| compound | symmetry | system | method | remark | surface energy σ [J/m²] |
|---|---|---|---|---|---|
| Zn8MgCa5O2N8 | P63mc | (10-10) surface plane | r²SCAN | - | 1.98 |
| Ta3DyS6 | P6322 | (0001) surface plane | r²SCAN | may be polar | 1.34 |